First-principles data

r²SCAN+rVV10 predicts that an SnS-type monolayer of SnGeSe2 (Ge and Se above, Sn and Se below) (relaxed from a polar start) (remark: not checked against measurements) has a shortest Sn-Se distance (Sn with 5 neighbors) of 2.70 Å, a longest Sn-Se distance (Sn with 5 neighbors) of 3.36 Å, a shortest Ge-Se distance (Ge with 5 neighbors) of 2.52 Å and a longest Ge-Se distance (Ge with 5 neighbors) of 3.51 Å.